Computed values

LAK on r2SCAN geometries run on InGaZnO4 quenched into the amorphous state at 270 K ps⁻¹, Ga atom (bonded to 5 O; 2.41 Å from the defect) at interstitial H (charge -1; as a hydroxyl; nearest metals Zn at 2.4 Å, Ga at 2.4 Å, Ga at 2.8 Å, Ga at 3.4 Å and Ga at 3.6 Å) (remark: such values missed their lab check; a learned potential made the glass; metals trap two of the electrons, and in HSE06 such forms are almost never as stable as charge +1; includes a lasting rearrangement of the glass) finished: ⁷¹Ga quadrupolar coupling constant C_Q = 19.7 MHz